Computed values

Formula & Case & Functional & Remark & Average adsorption energy per adsorbate at a coverage of 3.9 nm⁻² (negative if bound) [eV] \\
\hline
an adlayer of PhEt on Ru(0001) & 1.02 nm² cell, PhEt: ethylbenzene & optB88-vdW//rev-vdW-DF2 & not checked against measurements; a forced packing, past saturation & -0.60 \\